Calculated properties

compound & symmetry & functional & remark & mixing enthalpy with respect to I212121 KAlSTe and I212121 KAlSeTe [meV per atom] \\
\hline
monoclinic Al2K2SSeTe2 & C2 & AM05 & doubtful: it includes the strain energy of another functional's geometry & -1.286 \\